Simulation summary

We ran HSE on Na₂CoFeF₈ (Cmmm) and found that its computed direct band gap is 3.65 eV. When CmOAt (P4/nmm) is calculated with HSE, the computed direct band gap is 3.60 eV and the computed band-gap energy (incl. SOC) is 2.69 eV. We ran HSE on CoV₂O₆ (cobalt metavanadate) (Amm2) and found that its computed direct band gap is 2.72 eV. When NiAs₂O₆ (P-31m) is calculated with HSE, the computed direct band gap is 5.02 eV.